Computed values

Compound & Case & Functional & Remark & Result \\
\hline
non-crystalline In–Ga–Zn oxide with [In]:[Ga]:[Zn] = 1:4:1 & O atom (of a hydroxyl; neighbours Ga at 2.01 Å (which has 5 O), Ga at 2.12 Å (6 O), In at 2.26 Å (5 O); H at 0.989 Å; 0.99 Å from the defect) at interstitial H (charge +1; as a hydroxyl; nearest metals Ga at 2.4 Å, Ga at 2.5 Å, Ga at 2.6 Å, Ga at 2.6 Å and In at 2.7 Å) & r2SCAN with a full core hole & such values missed their lab check; a learned potential made the glass & oxygen K-edge absorption threshold shift ΔE relative to the same atom in the absence of the defect 2.00 eV; O K-edge XAS centroid shift vs. the same atom in the defect-free structure 1.14 eV \\
short-circuited Pt(111)/Hf$_{0.5}$Zr$_{0.5}$O$_{2}$(111)/Pt(111) capacitor with the film in the ferroelectric Pca2_1 phase & 6 cation planes thick, ordered alloy, fcc Pt strained to fit the film, abrupt single-domain model, polarization counted from cubic fluorite, with 1/2 N added for each outermost cation at its top interface, polarized toward the top interface, at the interface that the polarization points away from & r2SCAN+rVV10 & not checked against measurements; an electrode reconstructed & areal density of O(film)–Pt(electrode) contacts 6.6 per nm²; shortest distance from a film oxygen atom to an electrode platinum atom 2.01 Å; average length of interfacial contacts between O atoms of the film and Pt atoms of the electrode 2.11 Å; areal density of Hf(film)–Pt(electrode) contacts 13.3 per nm²; shortest distance from a film hafnium atom to an electrode platinum atom 3.06 Å; average length of interfacial contacts between Hf atoms of the film and Pt atoms of the electrode 3.45 Å \\
baddeleyite-type HfO$_{2}$ & defect pair of hydrogen in an interstitial position and substitutional barium on the hafnium site, net spin 1 μB at charge -2 and 0 μB at charge -3 & DD-r2SCAN & one charge is never the lowest (negative U); the host also self-traps holes; from an extrapolated curve; such barriers missed their lab check, and real ones can be far lower & hole capture barrier E$_{b}$ (classical, CCD, initial charge state q = -3) 0.77 eV \\
Si$_{0.5}$Ge$_{0.5}$(100) with OH and H coadsorbed at the Si and Ge sites, respectively, of every dimer, on alternate sides of the row & reacted AlMe2(OiPr) (turned into C5H14AlO2 (with OH from the slab, on Si)), coverage 0.82 per nm² & r2SCAN on r2SCAN+rVV10 geometries & one random arrangement of the alloy; other products may be lower & adsorbate-induced VL shift vs. the surface before adsorption 0.35 eV \\
AlN & defect pair of an aluminum-site vacancy and substitutional carbon on the nitrogen site, net spin 0 μB at charge -2 and 1 μB at charge -3, in a metastable form at charge -2 & DD-r2SCAN & a lower electronic state was found; the pair isn't bound at some charges; such barriers missed their lab check, and real ones can be far lower & classical electron capture barrier at charge -2 from the configuration coordinate diagram 2.37 eV; Marcus barrier for electron capture in charge state -2 2.30 eV \\
glassy LaAlO$_{3}$ & reaction La-O + H2 → La-H + H-O of one molecule with one La-O bond, at one 2.64 Å bond picked as typical, with the attacked La bonded to 7 O, and the leaving O to 2 Al and 1 La at angles of 92° and 113° to the bond & r2SCAN+rVV10 & this method missed its lab check on reaction energies; a learned potential made the glass; other bonds change too; the search is unsure in glasses with a metal; the attacked bond doesn't fully break & energy of reaction from the separated gas molecule and glass, negative when energetically favored 1.42 eV \\
gaseous CaMe & name: methylcalcium & binary-encounter-Bethe (BEB) theory on Hartree-Fock orbitals with an ωB97M-V threshold & this method missed its lab check & peak electron-impact total ionization cross section (TICS) 8.99 Å² \\
polar orthorhombic (Pca21) ZrO$_{2}$ with Ge on 3.12% of the cation sites and Sn on 3.12% of the cation sites & stress-free, one quasi-random Zr30GeSnO64 cell, single domain, axis 1 the long one and 3 along the polarization as counted from fluorite & DFT (PBEsol) & not checked against measurements & stiffness tensor element c$_{11}$ 314 GPa; stiffness tensor element c$_{22}$ 362 GPa; stiffness tensor element c$_{33}$ 360 GPa; stiffness tensor element c$_{23}$ 122 GPa; stiffness tensor element c$_{13}$ 94 GPa; stiffness tensor element c$_{12}$ 122 GPa \\